At the r2SCAN+rVV10 level, a surface Si atom (bonded to 3 C, and to Cl of the adsorbate; 0.1 Å below the adsorbate-free surface's top heavy atom) beside reacted SiMe3Cl (split into C2H6ClSi (on C and Si) and CH3 (on Si)) on clean 4H-SiC (11-20) (0.93 nm⁻² coverage) (remark: other products may be lower) shows a length of the shortest silicon–carbon bond of 1.76 angstrom, a longest Si-C bond distance of 1.88 angstrom and a surface–adsorbate Si–Cl bond length of 2.29 angstrom.